First-principles data

bixbyite indium oxide, Co replacing In (CoIn) / the study of a defect (r²SCAN, along one configuration coordinate) / width of the defect's emission band at half its height, at 300 K: 0.42 eV / defect's Huang-Rhys factor: 8.2
RuBe3Cd4Sn8P16 (space group I-4) / r²SCAN / density: 4.59 g/cm³ / energy above competing phases: 94 meV/atom / cohesive energy: 3.37 eV/atom / states at Fermi level: 0.13 per eV per atom